crystal	space group	case	functional	remark	result
S3SeSnZr	C2/m	point defect Pb_{Sn} (next to 4 S and 2 Se), 1 of 4 replaced	DFT-r2SCAN	-	unit-cell edge length a 12.84 Å; lattice parameter b 7.520 Å; lattice parameter c 7.508 Å; mean dopant–neighbour distance over the 6 closest atoms 2.762 Å; relative variation of the volume per atom 1.874 %
B6Nb2TiV2	Cmmm	point defect Zr_{Nb}, 1 of 8 replaced	DFT-HSE06	-	N(E) within ~0.4 eV of EF 0.177 states/eV per atom
LaNiSb	P63/mmc	Bi substituting for Sb, 1 in 8	mBEEF	-	N(E) within ~0.4 eV of EF 0.505 states/eV per atom
Sn2TiZr5	Pm	-	PET-OMAD-S (machine-learned potential)	-	aggregate shear-wave velocity VS 2.579 km s⁻¹; Debye temperature ΘD from the average sound velocity 311.1 K
Nb2Pt2SSe3Te4	-	two-dimensional structure	WC	doubtful: the cells may differ in a second way, such as a distortion that only some of them made, so their differences needn't come from the stated change	N(E) within ~0.4 eV of EF 0.464 states/eV per atom
CoP2W (11-20)	P63/mmc	4.9 Å thick film	DFT-PBEsol	doubtful	N(E) within ~0.2 eV of EF 0.592 states/eV per atom
ClCuSeTe	P21/c	two-dimensional structure, 3L	DFT (LDA)	-	theoretical minimum direct band gap 1.008 eV
TiAl3-type Pt3V (100)	-	3.8 Å thick film	vdW-DF-cx	-	magnetization M 0.22 Bohr magnetons per atom
WP2	Cmc21	Cu substituting for W, 1 in 12	DFT-r2SCAN	-	N(E) within ~0.4 eV of EF 0.194 states/eV per atom
Nb6Mo5Al	C2/m	Ti substituting for Nb (next to 2 Al, 6 Mo and 6 Nb), 1 in 12	DFT-r2SCAN	-	unit-cell edge length a 7.881 Å; lattice parameter b 13.69 Å; lattice parameter c 4.517 Å; mean dopant–neighbour distance over the 14 closest atoms 2.962 Å; relative variation of the volume per atom -0.521 %
Ca4Ni	R-3m	point defect Cu_{Ni}, 1 of 7 replaced	DFT-PBEsol	-	substitutional energy 0.10 eV
GaIn7Se8	R3m	-	r²SCAN+D3(BJ)	-	harmonic average of the effective mass of holes over crystal directions 0.230 m₀
Ga3NiSn2Y3 (10-10)	P-62m	18.7 Å thick film	DFT-r2SCAN	-	E_surf 0.84 J m-2
AlFe5Ti4 (110)	P4/mmm	6.2 Å thick film	DFT-PBEsol	-	theoretical band gap 0.00 eV
Mg2N2Sr	P4mm	neutral point defect V_{Sr}, 30-atom host supercell	DFT-PBEsol	-	theoretical largest gap near EF 1.117 eV; theoretical energy gap between occupied and unoccupied states 0.000 eV
As2PdY	P4/nmm	-	MACE-MPA-0 (machine-learned potential)	-	wavenumber of the lowest-lying optical phonon at the Brillouin zone centre (negative if imaginary) -96.68 1/cm
Ti5In2Sn	I4/mmm	(100) surface, 8.3 Å film	DFT (LDA)	-	E_vac − EF 4.31 eV
Ag2GeIn2Se6	Cc	vanadium substituting for Ge, 1 of 4 replaced	DFT (LDA)	doubtful: the moment doesn't fit the electron count, so bands are partly filled on this k-mesh	theoretical energy gap between occupied and unoccupied states 0.000 eV
GaIn3Sb4	Cm	point defect Sn_{Sb} (site 6 of 8), 1 of 24 replaced	DFT-r2SCAN	-	unit-cell edge length a 7.900 Å; lattice parameter b 4.569 Å; lattice parameter c 29.95 Å; mean dopant–neighbour distance over the 4 closest atoms 2.736 Å; relative variation of the volume per atom -0.137 %
TaMo5	P-3m1	-	DFT-PBEsol	-	ΔEf -0.08 eV per atom
CsCl-type IrYb	-	-	DFT-HSE06	doubtful: it includes the strain energy of another functional's geometry	ΔEf -0.11 eV per atom
Au3Sn4 (100)	C2/m	3.8 Å thick film	WC	-	E_vac − EF 4.36 eV
V2Rh9Al	P4/mmm	In substituting for Al, 1 in 4	HISS	-	N(E) within ~0.4 eV of EF 0.449 states/eV per atom
Ru4VZr5 (110)	P4/mmm	9.1 Å thick film	DFT-r2SCAN	doubtful	E_vac − EF 4.22 eV